Crystal; Symmetry; Case; Functional; Lowest optical phonon frequency at Γ (imaginary shown as negative) [cm⁻¹]
MgZn3O4; I-42m; +1.5% biaxial strain in the (100) plane; rigid-ion Morse (force field); 164.1